Computed values

Q: What does r²SCAN+rVV10 give for a Pca2_1 Hf0.5Zr0.5O2 (001) slab in vacuum (6 cation layers) (polar axis c, Hf and Zr in alternate planes, 1×2 cell, with 2 × (OH⁻ added on the positive face and H⁺ added on the negative face), doped with 1 Ta for Hf and 1 N for O per 53 Å² cell, dopants in the outermost cation layer at the polarization's negative face) (remark: not checked against measurements)?
A: The E_sol (monoclinic TaON consumed, monoclinic HfO2 released) is -0.611 eV per Ta.